First-principles data

Q: What does rev-vdW-DF2 with HSE06 band edges give for a F_{N} center in alpha-GaN (chemical potentials referenced to the elemental phases) (remark: not checked against measurements)?
A: The midgap formation energy is -1.40 eV and the most stable charge state with the Fermi level at midgap is 2 e.

Q: What does PBE0-D3(BJ)/SMD//B3LYP-D4 give for the aqueous cleavage of the Ta-O bond of TaO(OH)2-OTaO(OH)2 (a cluster model of Ta2O5) by HO2⁻ (keeping its O-O bond) (3 further explicit waters, etchant at 1 mol/L, a path on which the metal first binds the new group) (remark: this method missed its lab check; rough, as its top isn't a saddle; the metal has fewer neighbors than in many solids, so may react far more easily than its film; the metal may hold too few waters; ωB97M-V's barriers on metals are below measured ones; forms with a further bridge, which can be much lower, were left out)?
A: The largest free energy barrier at 25 °C measured from the reactants or any preceding on- or off-pathway minimum is 64.4 kJ mol⁻¹ and the log10 of the per-bond transition state theory rate in s⁻¹ at 25 °C in 1 M etchant is 1.5.

Task: estimate the PBE0-D3(BJ)//ωB97X-D3(BJ) result for gaseous Fe(CO)4(OH2)⁺ (doublet, cation of: aquatetracarbonyliron).
Answer: E_el(quartet) − E_el(doublet) 0.60 eV

Task: estimate the PBE0-D3(BJ)//ωB97X-D3(BJ) result for the gas-phase dissociative electron attachment e⁻ + ZrF2(NMe2)2 → ZrF2(NMe2)⁻ + NMe2 (remark: not checked against measurements).
Answer: thermochemical threshold at 0 K 3.14 eV

Task: estimate the transition-state theory on r2SCAN+rVV10 result for H2 adsorbed on a full inhibitor layer of chlorotrimethylsilane (bound by SiMe3Cl → SiC3H9* + Cl*; 2.0 per nm²) on clean Mo(110) (surface cell area 1.54 nm²) (remark: this method missed its lab check on layers' densities and losses).
Answer: decadic logarithm of the molecular desorption rate constant in s⁻¹ at 450 °C 13.2

Q: What does LAK give for Zr3Cu2Zn [Fd-3m, #227] (r2SCAN lattice parameters and atomic positions)?
A: The v_F (Fermi-surface average) is 2.00 ×10⁵ m/s.

Q: What does r2SCAN+rVV10 give for tetragonal Hf0.5Zr0.5O2:Ge (P42/nmc, Ge at 6.25% of cations) (film constrained in plane to the (111) net of the polar phase, biaxially strained by +2%, own lowest-energy orientation, alloy modeled by one Hf15Zr15Ge2O64 SQS) (remark: not checked against measurements; the tetragonal cell is distorted, and is tetragonal only on average)?
A: The orientationally averaged ε_∞ is 4.82.

Q: What does transition-state theory on HSE06-D3(BJ)//r2SCAN+rVV10 give for the reaction O-H* + APTES → O-Si(OEt)2(C3H8N)* + EtOH (APTES = (3-aminopropyl)triethoxysilane) on amorphous Al2O3 with 7.2 OH per nm² (1.11 nm² cell, gas at 10 Pa) (remark: not checked against measurements; one patch of a glass that a learned potential made; the slab has a lower form)?
A: The Arrhenius activation energy for desorption of the gaseous product at 250 °C is 0.90 eV and the log10 of the rate coefficient for desorption of the gaseous product in s⁻¹ at 250 °C is 8.5.

Q: What does r2SCAN-D4//ωB97X-D3(BJ) give for the gas-phase dissociative ionization e⁻ + ZrCpBr2 → ZrCpBr⁺ + Br + 2 e⁻ (remark: not checked against measurements)?
A: The thermochemical threshold at 0 K is 10.90 eV.

Task: estimate the ωB97M-V//ωB97X-D3(BJ) result for the gas-phase dissociative ionization e⁻ + AlCl(PH3) → Al(PH3)⁺ + Cl + 2 e⁻ (remark: not checked against measurements).
Answer: thermochemical threshold at 0 K 10.32 eV

Task: estimate the rev-vdW-DF2 result for the reaction IrF* → Ir* + F* on Ir(111) precovered with 2.9 I per nm² (1.03 nm² cell) (remark: this method puts whole depositions too far uphill).
Answer: ΔE_rxn (species adsorbed separately) 0.84 eV

Q: What does PBEsol on r2SCAN geometries give for interstitial Ga in a-SiCN:H with 39 at.% H (lowest-energy site per supercell, averaged over supercells) (remark: not checked against measurements; the glass is a bond-switching model)?
A: The (1+/0) level relative to the valence band maximum is 2.05 eV.

Task: estimate the HISS result for a Va_{Si} center in HfSiO4 [I41/amd, #141] (net magnetization 2 μB (q = 0), 1 μB (q = -1)) (remark: the same atoms are lower as another defect; this method missed its lab check).
Answer: (0/1-) level relative to the valence band maximum 2.84 eV and (0/1-) level's depth below the conduction band minimum 5.37 eV

Q: What does transition-state theory on r2SCAN+rVV10 give for the reaction SiH4(g) + H* → SiH3* + H2(g) (exchange with a surface group; the molecule's Si atom gives one of its own H atoms to the leaving group, and takes the surface's) at a surface Si atom on Si(001)-(2×1)-H surface with the in-plane lattice strained −1.5% from its unstrained value (2.29 nm² supercell) (remark: not checked against measurements)?
A: The log rate (base 10, s⁻¹ per free site) with the gas at 1 Torr as the initial state, at 400 °C is -11.2, the log rate (base 10, s⁻¹ per free site) with the gas at 1 Torr as the initial state, at 600 °C is -7.2, the log rate (base 10, s⁻¹ per free site) with the gas at 1 Torr as the initial state, at 800 °C is -4.7 and the log rate (base 10, s⁻¹ per free site) with the gas at 1 Torr as the initial state, at 1000 °C is -3.0.

Q: What does ωB97X-D3(BJ) give for gaseous WCp(CO)⁺ (triplet, cation of: carbonyl(cyclopentadienyl)tungsten)?
A: The Hirshfeld atomic charge of W is 0.59 e, the total Hirshfeld charge of the cyclopentadienyl group is 0.34 e, the total Hirshfeld charge of the carbon monoxide ligand is 0.06 e, the Hirshfeld spin on W is 1.66, the Hirshfeld ρ_spin(Cp) is 0.18 and the integrated spin density on the CO ligand (Hirshfeld partitioning) is 0.15.

Task: estimate the r2SCAN result for an O atom (of a hydroxyl; neighbours Zn at 2.13 Å (which has 4 O), In at 2.20 Å (6 O), In at 2.20 Å (5 O); H at 0.980 Å; 0.98 Å from the defect) at an O vacancy holding two H (charge +2; as one H on metal and a hydroxyl; the missing O was bonded to 2 In and 1 Ga; nearest metals Ga at 1.9 Å, In at 2.0 Å, In at 2.3 Å, Ga at 3.3 Å and Zn at 3.6 Å) in a-InGaZnO4 obtained at a quenching rate of 3 K ps⁻¹ (remark: such values missed their lab check; a learned potential made the glass).
Answer: electric quadrupole coupling constant C_Q of the O-17 nucleus -5.61 MHz and electric field gradient asymmetry parameter 0.48

Task: estimate the harmonic transition-state theory on optB88-vdW//rev-vdW-DF2 result for PtCl(CO)2* → PtCl(CO)* + CO* over the Si-terminated (011) facet of PtSi (b < a < c) (remark: the same calculation in rev-vdW-DF2 missed its lab check on barriers; the barrier may be too low, as DFT didn't follow the whole path).
Answer: log₁₀(k_−1/s⁻¹), reverse step, per site with θ = 1 for each reacting adsorbate, T = 300 °C 4.8

Task: estimate the r2SCAN+rVV10 result for H2S on clean Pd(111) (coverage 0.95 × 10¹⁴ cm⁻², molecular state).
Answer: adsorbate charge state from Bader charge analysis (net charge, electron gain negative) 0.20 e and change in surface work function due to the adsorbate -0.63 eV

Task: estimate the ωB97M-V//ωB97X-D3(BJ) result for gaseous SnH3(NH2) (name: amidotrihydridotin) (remark: the ion is at best metastable).
Answer: Sn 5p contribution to the orbital occupied by the extra electron at the optimized anion geometry 43 %, N 2p contribution to the orbital occupied by the extra electron at the optimized anion geometry 20 %, Sn 5s contribution to the orbital occupied by the extra electron at the optimized anion geometry 15 %, H 1s contribution to the orbital occupied by the extra electron at the optimized anion geometry 14 %, fraction of the relaxed anion's excess-electron orbital outside the occupied free-atom shells 6 % and root-mean-square orbital radius r_rms of the excess electron (relaxed anion) 2.4 Å

Q: What does HSE06 give for BaAg2Ge2 [I4/mmm, #139] (r2SCAN lattice parameters and atomic positions)?
A: The ballistic conductance per unit area across the (001) plane is 0.573 ×10¹⁵ S/m², the ballistic conductance per unit area across the (100) plane is 0.441 ×10¹⁵ S/m², the ballistic conductance per unit area across the (110) plane is 0.432 ×10¹⁵ S/m², the ballistic conductance per unit area across the (101) plane is 0.464 ×10¹⁵ S/m² and the ballistic conductance per unit area across the (111) plane is 0.448 ×10¹⁵ S/m².

Task: estimate the PBE0-D3(BJ)/SMD//B3LYP-D4 with 12 explicit outer waters result for the complexation of aqueous [TaO(OH)3(H2O)2] by C6H6O to form [Ta(C6H5O)(OH)4(H2O)] with loss of H2O (ligand, in any protonation state: phenolate) (remark: not checked against measurements, and ωB97M-V/SMD's mean absolute error on binding constants is 1.8 log units).
Answer: log K value for the reaction at 25 °C 2.3

Task: estimate the r2SCAN result for an In atom (bonded to 5 O at 2.04 to 2.23 Å) in amorphous indium zinc oxide with an atomic In:Zn ratio of 1:1 (quenched structure 1, no defects) (remark: such values missed their lab check, which had only other elements; a learned potential made the glass).
Answer: ¹¹⁵In quadrupolar coupling constant C_Q -216 MHz and electric field gradient asymmetry parameter 0.70

Task: estimate the LDA result for antipolar orthorhombic HfO2 (space group Pbca) in which gadolinium and scandium substitute for 3.12% and 3.12% of the cations, respectively, and 1.56% of the oxygen sites are left empty to compensate (zero external stress, random alloy modelled by one Hf30GdScO63 SQS) (remark: not checked against measurements).
Answer: shortest pseudocubic lattice parameter 4.968 Å, intermediate pseudocubic lattice parameter 5.014 Å and pseudocubic long-axis length 5.184 Å

Task: estimate the r2SCAN+rVV10 result for one Y atom on suspended single-layer 1H-MoS2 with a pair of neighbouring V_S in the upper face (adsorption minimum, atom coming from beneath the sheet).
Answer: Q_B(Y) 1.82 e, Y magnetic moment (Hirshfeld) 0.00 μ_B, total spin moment of the cell 1 μ_B, shortest Y–S distance d_min 2.48 Å and shortest Y–Mo distance d_min 3.33 Å

Q: What does RPBE on rescaled PBEsol geometries give for the (6 5 -1) surface plane of Nb [Im-3m, #229] (off-cut from (110), not reconstructed) (remark: not checked against measurements)?
A: The surface formation energy is 2.04 J m⁻².

Task: estimate the r2SCAN result for the Hf_{Si}-P_{Si} associate in α-quartz SiO2 [P3221, #154] (q = +1) (remark: such values missed their lab check).
Answer: initial-state chemical shift of the silicon 2p binding energy for one atom 4.3 Å from the centre of the defect, referenced to the perfect lattice 0.42 eV, initial-state chemical shift of the silicon 2p binding energy for one atom 4.5 Å from the centre of the defect, referenced to the perfect lattice 1.19 eV and initial-state chemical shift of the oxygen 1s binding energy for one atom 4.7 Å from the centre of the defect, referenced to the perfect lattice 0.91 eV

Q: What does PBEsol give for diffusion of the Ru vacancy along the coincidence interface of RuAl(110) with Si-terminated 3C-SiC(111) (13:20 surface unit cells, twist angle 16.1°, in-plane strain in SiC of 0.8% and -1.3%) (remark: the same calculation in r2SCAN missed its lab check; an idealized interface)?
A: The segregation energy relative to the same defect in bulk RuAl (negative = favourable) is -0.92 eV.

Task: estimate the LDA result for a rutile TiO2 supercell (8 formula units) containing 2 interstitial H plus 1 Pb substituting for Ti (stress-free Cm structure, most stable atomic arrangement found, ideal rutile cell setting (a ≤ b)) (remark: not checked against measurements; undoped rutile TiO2 comes out much too soft; includes local shifts around the defects).
Answer: average polar displacement of Ti along a 0.020 Å, b component of the average Ti polar displacement 0.007 Å, site-averaged Ti polar displacement δ_c 0.000 Å and ionic polarisation using formal charges 5.1 μC/cm2

Q: What does LAK ΔSCF on r2SCAN geometries give for the O atom (of those within 4 Å) whose 1s level changes most at an O vacancy (charge 0) in amorphous gallium zinc oxide with an atomic Ga:Zn ratio of 1:5 (remark: not checked against measurements; a learned potential made the glass)?
A: The O 1s ⟨ΔE_b⟩ over 8 sites (zero at the mean O binding energy of the film without defects) is -0.28 eV, the O 1s BE shift vs. the defect-free film's O mean (lowest of 8 sites) is -0.84 eV, the maximum ΔE_B(O 1s) over 8 sites, referenced to the mean for O in the defect-free film is 0.32 eV and the O 1s binding energy shift scatter (1σ, 8 sites) is 0.39 eV.

Task: estimate the RPBE on rescaled r2SCAN geometries result for a freestanding (0001) thin film (t = 0.84 nm) of VSi2 [P6222, #180] (4 monolayers) (remark: not checked against measurements).
Answer: excess energy with respect to bulk at 0 K 0.365 eV/atom and excess energy per unit nominal surface area at 0 K 1.93 J m⁻²

Q: What does RPBE on r2SCAN+rVV10 geometries give for single Mn atom on freestanding pristine monolayer 1T-PtSe2 (remark: not checked against measurements; may not be converged; assumes that the spin changes freely)?
A: The barrier to cross the sheet from its most stable binding site is 1.38 eV.

Task: estimate the DD-PBE0 on HSE06 geometries result for interstitial Ti in 4H-SiC [P63mc] (4H polytype, charge +2, spin 1, about C3v symmetry).
Answer: summed spin population Σρ(C) 0.55 electrons, summed spin population Σρ(Si) 0.36 electrons and summed spin population Σρ(Ti) 1.10 electrons